First-principles data

DD-RSH-CAM predicts that an interstitial Al atom in orthorhombic CN4Si2 in Aea2, orthorhombic has a nearest-neighbour Al–N distance, charge state +3 of 1.92 Å, a nearest-neighbour Al–N distance, charge state +2 of 1.88 Å, a nearest-neighbour Al–N distance, charge state +1 of 1.80 Å, a nearest-neighbour Al–N distance, charge state 0 of 1.86 Å, a nearest-neighbour Al–N distance, charge state -1 of 1.88 Å and a nearest-neighbour Al–N distance, charge state -3 of 1.94 Å.

DD-RSH-CAM gives an interstitial Al atom in c-BN (remark: the guest may have taken a host atom's site) a nearest-neighbour Al–N distance, charge state +3 of 1.73 Å, a nearest-neighbour Al–N distance, charge state +1 of 1.75 Å, a nearest-neighbour Al–N distance, charge state 0 of 1.77 Å and a nearest-neighbour Al–N distance, charge state -1 of 1.77 Å.

DD-RSH-CAM gives interstitial Al in wurtzite GaN in P63mc (remark: this charge state isn't settled) a nearest-neighbour Al–N distance, charge state +3 of 1.88 Å and a nearest-neighbour Al–N distance, charge state +1 of 1.90 Å.

hybrid DFT (HSE06) predicts that an interstitial Al atom in beta-N4Si3 (remark: the guest may have taken a host atom's site) has a nearest-neighbour Al–N distance, charge state 0 of 1.76 Å and a nearest-neighbour Al–N distance, charge state -1 of 1.78 Å.